Calculations on the point defect As_Ge (4-fold site) in Au2SrGe2 (Cmme, no. 67) (1 in 12) with PET-OMat-S (machine-learned potential) yield a substitution energy of -0.06 eV.